Computed values

CV2 (space group No. 164) | r2SCAN+SOC | density of states within about 0.4 eV of the Fermi level: 0.524 states/eV per atom
Hf4GeC2P (space group No. 187), B_C, 1 in every 8 substituted | r2SCAN+SOC | density of states within about 0.4 eV of the Fermi level: 0.292 states/eV per atom
Ba2SrAu6 (space group No. 162), neutral O_i, calculated in a cell of 27 atoms | mBEEF (remark: doubtful: the average over energy may be far from the value at the Fermi level itself, and can even change the other way) | density of states within about 0.4 eV of the Fermi level: 0.267 states/eV per atom
Sc5CCl8 (space group No. 12), S_Cl (site 2 of 4), 1 in every 16 substituted | LDA | density of states within about 0.4 eV of the Fermi level: 0.365 states/eV per atom